{"formula": "nonpolar layered hexagonal Al0.67Sc0.33N in which the layers are held flat, calcium substitutes for 6.25% of the cations and 2.08% of the nitrogen sites are left empty to compensate", "case": "stress-free, one quasi-random Al29Sc16Ca3N47 cell", "xc": "r²SCAN", "remark": "not checked against measurements", "energy relative to the wurtzite phase [meV per formula unit]": 72.6}
{"formula": "rock salt Al0.75Sc0.25N with Zn on 4.17% of the cation sites and O on 4.17% of the anion sites", "case": "stress-free, one quasi-random Al34Sc12Zn2N46O2 cell", "xc": "GGA-PBEsol", "remark": "the same calculation in r2SCAN+rVV10 missed its lab check", "energy relative to the wurtzite phase [meV per formula unit]": 99.2}
{"formula": "zb-GaN:Be,Sn with Be on 16.7% and Sn on 16.7% of cation sites", "case": "stress-free, one quasi-random Ga32Be8Sn8N48 cell", "xc": "HSE06 on r2SCAN+rVV10 geometries", "remark": "not checked against measurements", "energy relative to the wurtzite phase [meV per formula unit]": -1.4}
{"formula": "Sc-doped rocksalt AlN with 41.7% of the cation sites substituted", "case": "stress-free, one quasi-random Al28Sc20N48 cell", "xc": "LDA", "remark": "the same calculation in r2SCAN+rVV10 missed its lab check", "energy relative to the wurtzite phase [meV per formula unit]": -107.8}
{"formula": "lanthanum-doped zinc blende Al0.75Sc0.25N, 12.5 at.% on the cation sublattice", "case": "stress-free, one quasi-random Al30Sc12La6N48 cell", "xc": "GGA-PBEsol", "remark": "not checked against measurements", "energy relative to the wurtzite phase [meV per formula unit]": 85.6}
{"formula": "Mg/Zr co-doped rocksalt GaN with 8.33% Mg and 8.33% Zr on the cation sites", "case": "stress-free, one quasi-random Ga40Mg4Zr4N48 cell", "xc": "r²SCAN", "remark": "the same calculation in r2SCAN+rVV10 missed its lab check", "energy relative to the wurtzite phase [meV per formula unit]": 679.6}
{"formula": "layered hexagonal AlN co-doped with 12.5 cat% Zn and 12.5 cat% Si, held flat", "case": "stress-free, one quasi-random Al36Zn6Si6N48 cell", "xc": "GGA-PBEsol", "remark": "not checked against measurements", "energy relative to the wurtzite phase [meV per formula unit]": 249.8}
{"formula": "layered hexagonal AlN co-doped with 25 cat% Zn and 25 cat% Si, held flat", "case": "stress-free, one quasi-random Al24Zn12Si12N48 cell", "xc": "GGA-PBEsol", "remark": "not checked against measurements", "energy relative to the wurtzite phase [meV per formula unit]": 349.8}
{"formula": "layered hexagonal (held flat) AlN with Be on 12.5% of the cation sites and compensating vacancies on 4.17% of the N sites", "case": "stress-free, one quasi-random Al42Be6N46 cell", "xc": "r2SCAN+rVV10", "remark": "not checked against measurements", "energy relative to the wurtzite phase [meV per formula unit]": 203.8}
{"formula": "rock salt Ga0.75Sc0.25N with Al on 25% of the cation sites", "case": "stress-free, one quasi-random Ga24Sc12Al12N48 cell", "xc": "LDA", "remark": "the same calculation in r2SCAN+rVV10 missed its lab check", "energy relative to the wurtzite phase [meV per formula unit]": 326.0}
{"formula": "layered hexagonal (held flat) GaN with Ca on 4.17% of the cation sites and Si on 4.17% of the cation sites", "case": "stress-free, one quasi-random Ga44Ca2Si2N48 cell", "xc": "HSE06 on r2SCAN+rVV10 geometries", "remark": "not checked against measurements", "energy relative to the wurtzite phase [meV per formula unit]": 474.8}
{"formula": "rock salt Ga0.75Sc0.25N with Lu on 8.33% of the cation sites", "case": "stress-free, one quasi-random Ga32Sc12Lu4N48 cell", "xc": "HSE06 on r2SCAN+rVV10 geometries", "remark": "the same calculation in r2SCAN+rVV10 missed its lab check", "energy relative to the wurtzite phase [meV per formula unit]": 445.0}
{"formula": "Lu-doped rocksalt AlN with 33.3% of the cation sites substituted", "case": "stress-free, one quasi-random Al32Lu16N48 cell", "xc": "LDA", "remark": "the same calculation in r2SCAN+rVV10 missed its lab check", "energy relative to the wurtzite phase [meV per formula unit]": 166.0}
{"formula": "Li/Nb co-doped rocksalt GaN with 12.5% Li and 12.5% Nb on the cation sites", "case": "stress-free, one quasi-random Ga36Li6Nb6N48 cell", "xc": "r²SCAN", "remark": "the same calculation in r2SCAN+rVV10 missed its lab check", "energy relative to the wurtzite phase [meV per formula unit]": 440.3}
{"formula": "layered hexagonal AlN co-doped with 8.33 cat% Ca and 8.33 cat% Ge, held flat", "case": "stress-free, one quasi-random Al40Ca4Ge4N48 cell", "xc": "r2SCAN+rVV10", "remark": "not checked against measurements", "energy relative to the wurtzite phase [meV per formula unit]": 251.6}
{"formula": "layered hexagonal AlN co-doped with 4.17 cat% Mg and 4.17 cat% Sn, held flat", "case": "stress-free, one quasi-random Al44Mg2Sn2N48 cell", "xc": "GGA-PBEsol", "remark": "not checked against measurements", "energy relative to the wurtzite phase [meV per formula unit]": 192.1}